N-doped amorphous In-Zn-O (one N_O, In:Zn = 1:5), at an O site originally bonded to Zn at 1.90 Å, Zn at 1.91 Å, Zn at 1.92 Å, In at 2.30 Å | DD-PBE0 (remark: a learned potential made the glass; not checked against measurements, and a related check on crystals missed; one site in one model; may include the glass's own relaxation) | transition level ε(1−/1+) measured down from the CBM: 1.19 eV | transition level ε(1−/1+) measured from the VBM: 1.57 eV
Al [Fm-3m], free-standing 0.66 nm diameter [110] nanowire, 6 atoms per repeat, 300 K, current along the wire | PBEsol on rescaled r²SCAN geometries (remark: not checked against measurements) | G_ball: 9.84 G₀ | ballistic conductance per unit area: 2.23 ×10¹⁵ S/m² | ballistic conductance per area normalized to the bulk value: 1.53 | fraction of bulk conductivity at the same constant scattering time: 1.20
single Ta adatom on the bare Ti termination of TiN(111) | r²SCAN+rVV10 (remark: this method missed its lab check on barriers; the program warned about an electronic state; the slab's magnetism may be an artefact) | surface migration energy by the hopping mechanism, easiest direction: 0.258 eV
cleavage of the Si–O bond by aqueous F⁻ in the SiF3-OSi(OH)F2 cluster model of SiO2, 3 further explicit waters, etchant at 1 mol/L, associative path | ωB97M-V/C-PCM//B3LYP-D4 (remark: this method missed its lab check) | largest free energy barrier at 25 °C measured from the reactants or any preceding minimum: 44.4 kJ/mol | log10 of the Eyring rate constant per bond (s⁻¹) at 25 °C and 1 M etchant: 5.0
gaseous Ru(CO)2(CNMe), name: dicarbonyl(methyl isocyanide)ruthenium | binary-encounter-Bethe (BEB) theory on Hartree-Fock orbitals with an ωB97M-V threshold (remark: not checked against measurements; Hartree-Fock's electronic state may differ from DFT's) | total electron impact ionisation cross-section at 50 eV: 16.6 Å² | total electron impact ionisation cross-section at 70 eV: 17.9 Å² | total electron impact ionisation cross-section at 100 eV: 17.8 Å² | total electron impact ionisation cross-section at 200 eV: 14.7 Å² | total electron impact ionisation cross-section at 500 eV: 8.93 Å² | total electron impact ionisation cross-section at 1000 eV: 5.49 Å²
clean β-Si3N4(0001) surface, Cl atom (bonded to Si of the surface) of reacted SiCl4 (split into Cl3Si (on N and Si) and Cl (on Si)), coverage 0.67 per nm² | r²SCAN ΔSCF on r²SCAN+rVV10 geometries (remark: not checked against measurements; the surface is metastable, as it has a lower form; other products may be lower) | Cl 2p3/2 core-level shift (CLS) from the line of Cl bound to Si in gas-phase SiCl4: -1.75 eV | Cl 2p3/2 XPS shift due to initial-state effects, relative to Si-bound Cl in SiCl4 vapor: -0.45 eV | Cl 2p3/2 core-level shift minus its initial-state part, relative to Cl bonded to Si in gas-phase SiCl4: -1.30 eV
gas-phase ion-pair formation e⁻ + BH(NHMe)2 → B(NHMe)2⁺ + H⁻ + e⁻ | ωB97M-V//ωB97X-D3(BJ) (remark: not checked against measurements) | thermodynamic energy threshold E_thr at 0 K: 9.10 eV
amorphous phase of In-Ga-Zn-O with 1:1:2 cation stoichiometry, O atom (bonded to 1 In, 1 Ga and 2 Zn at 1.89 to 2.32 Å), defect-free, quenched sample 4 | HSE06 on r²SCAN geometries (remark: such values missed their lab check; a learned potential made the glass) | oxygen-17 quadrupolar coupling C_Q: 2.88 MHz